First-principles data

formula	symmetry	case	theory	remark	result
NbPt	Pmma	-	SevenNet-0 (machine-learned potential)	-	lowest optical phonon frequency at Γ (imaginary shown as negative) 62.62 cm-1
NbNi$_4$Al$_5$	P4/mmm	-	MACE-MPA-0 (machine-learned potential)	-	lowest optical phonon frequency at Γ (imaginary shown as negative) 86.35 cm-1
GaAl$_3$N$_3$As	P3m1	under biaxial strain of -2.4% in the (0001) plane	r2SCAN meta-GGA	-	lowest optical phonon frequency at Γ (imaginary shown as negative) 63.78 cm-1
Ba$_2$BiTaO$_6$	R-3	under biaxial strain of +2% in the (10-10) plane	DFT (PBEsol)	-	lowest optical phonon frequency at Γ (imaginary shown as negative) 56.62 cm-1; average electronic part of the relative permittivity 5.710; n$_∞$ (orientational average) 2.390
Heusler Co$_2$MnGa	-	(111) in-plane biaxial strain of +2%, no out-of-plane cell relaxation	HSE06 hybrid DFT	doubtful	lowest optical phonon frequency at Γ (imaginary shown as negative) 160.2 cm-1
AlPt5P	P4/mmm	-	r2SCAN meta-GGA	-	lowest optical phonon frequency at Γ (imaginary shown as negative) 65.80 cm-1
Ba$_2$Rh$_2$Zn	R-3m	under biaxial strain of -0.8% in the (0001) plane	PET-OMat-S (machine-learned potential)	-	lowest optical phonon frequency at Γ (imaginary shown as negative) 25.88 cm-1
AuCl	Cmme	-	rVV10	-	lowest optical phonon frequency at Γ (imaginary shown as negative) 55.50 cm-1